Computed values

mBEEF run on TiAg₃Se₄ (P4̄3m, No. 215) finished: E_f = -0.5 eV/atom
PET-OMAD-S (machine-learned potential) run on ordered Li₃Sb₀.₅As₀.₅ (P3̄m1, No. 164), 2/2 superlattice finished: E_f = -0.7 eV/atom
r2SCAN run on Sc₂B₃N₅ (Imm2, No. 44) finished: E_f = -1.2 eV/atom
PBEsol run on TiCu₂Ga (P6₃/mmc, No. 194) finished: E_f = -0.3 eV/atom
PBEsol run on Li2ScO6Cl (R-3) finished: E_f = -1.2 eV/atom
HSE06 run on ordered W₁.₅Mo₁.₅Pt (P4̄m2, No. 115) finished: E_f = 0.0 eV/atom
r2SCAN+D3(BJ) run on Ga₃Al₅As₄Bi₄ (R3m, No. 160) (remark: doubtful: it includes the strain energy of another functional's geometry) finished: E_f = -0.2 eV/atom
MACE-MPA-0 (machine-learned potential) run on Ru3Pt (Pm-3m) finished: E_f = 0.1 eV/atom
PBEsol run on MgBeSi₂As₄ (I4̄, No. 82) finished: E_f = -0.2 eV/atom
PET-MAD-S 1.6 (machine-learned potential) run on SrCaCl4 (Cmmm) finished: E_f = -2.8 eV/atom
r2SCAN+D4 run on Rb2Ra2SO2 (C2/m) finished: E_f = -1.9 eV/atom
PET-OMAD-S (machine-learned potential) run on ScPd6Sb (P4/mmm) finished: E_f = -0.7 eV/atom
MS-B86bl run on Pd9Mg2Cd (P-3m1) finished: E_f = -0.4 eV/atom
HSE06 run on Ir₈CoRu (P4/m, No. 83) finished: E_f = 0.1 eV/atom
PBEsol run on ScAlGe (P6̄2m, No. 189) finished: E_f = -0.6 eV/atom
rSCAN run on Hf₂TiGeC₄ (P3m1, No. 156) (remark: doubtful: the cell isn't fully relaxed) finished: E_f = -0.2 eV/atom